PbTa2O6 in P-31m was studied in r2SCAN0, where its calculated band gap equals 5.0 eV.